Calculated properties

Compound, Symmetry, Case, Functional, Remark, Result
rutile NiF2, P42/mnm, +1.6% biaxial strain in the (001) plane, MACE-MPA-0 (machine-learned potential), -, "energy relative to the unstrained cell 2.778 meV/atom; mean in-plane stress, positive in tension 2.545 GPa"
chalcopyrite CuSe₂Tl, -, (001)-plane biaxial strain: +0.75%, PBE+U, -, "energy relative to the unstrained cell 0.448 meV/atom; mean in-plane stress, positive in tension 0.370 GPa"
BiSbSe₃, No. 160, (0001)-plane biaxial strain: +1%, PBE+D3(BJ), -, "energy relative to the unstrained cell 1.441 meV/atom; mean in-plane stress, positive in tension 0.843 GPa"
rock-salt NTi, -, (001)-plane biaxial strain: -4.5%, GFN1-xTB (tight binding), -, "energy relative to the unstrained cell 48.87 meV/atom; mean in-plane stress, positive in tension -20.15 GPa"
HfZrTi2O8, Pm, "+3% uniaxial strain along [010], other dimensions held", MACE-MPA-0 (machine-learned potential), -, "energy relative to the unstrained cell 5.241 meV/atom; uniaxial stress, positive in tension 4.649 GPa"
hexagonal CdTe, -, "ε = -1.5% along [0001], all other strain components zero", PBE, -, "energy relative to the unstrained cell 1.935 meV/atom; uniaxial stress, positive in tension -0.961 GPa"
alpha-BrNTi, No. 59, (001)-plane biaxial strain: +1.5%, r2SCAN+rVV10, -, "energy relative to the unstrained cell 5.897 meV/atom; mean in-plane stress, positive in tension 3.523 GPa"
SeTeW, -, "two-dimensional structure, biaxially strained in plane by +1.6%", Stillinger-Weber (force field), -, "energy relative to the unstrained cell 6.606 meV/atom; mean in-plane stress, positive in tension 1.900 N/m"
Ag₃In₃SbSn, No. 25, uniaxially strained by +1.2% along [010], PBEsol, doubtful, energy relative to the unstrained cell 0.676 meV/atom
O₈Ti₃W, No. 12, (010)-plane biaxial strain: +1.5%, CHGNet 0.3.0 (machine-learned potential), -, "energy relative to the unstrained cell 2.463 meV/atom; mean in-plane stress, positive in tension 2.421 GPa"
rock-salt CsF, No. 225, "(001) biaxial strain, ε∥ = +3%, ε⊥ = 0", r²SCAN, -, "energy relative to the unstrained cell 7.362 meV/atom; mean in-plane stress, positive in tension 1.564 GPa"
O₂Ti, No. 227, (001)-plane biaxial strain: -2.4%, MACE-MPA-0 (machine-learned potential), -, "energy relative to the unstrained cell 3.500 meV/atom; mean in-plane stress, positive in tension -0.912 GPa"
Al2InN3, P-3m1, +1% biaxial strain in the (0001) plane, PET-OMat-S (machine-learned potential), -, "energy relative to the unstrained cell 3.358 meV/atom; mean in-plane stress, positive in tension 5.396 GPa"
ordered Sn₀.₅Ge₂.₅N₄, No. 166, (112̄0)-plane biaxial strain: -2.4%, MACE-MPA-0 (machine-learned potential), -, "energy relative to the unstrained cell 17.00 meV/atom; mean in-plane stress, positive in tension -10.81 GPa"
ordered Hf₀.₅Zr₂.₅Ti₂Si₃, No. 38, "(001) biaxial strain, ε∥ = +3%, ε⊥ = 0", PET-OMAD-S (machine-learned potential), -, "energy relative to the unstrained cell 25.54 meV/atom; mean in-plane stress, positive in tension 7.537 GPa"
Pt₂Si₃, No. 194, uniaxially strained by -1% along [11̄00], PET-OMat-S (machine-learned potential), -, "energy relative to the unstrained cell 0.540 meV/atom; uniaxial stress, positive in tension -1.028 GPa"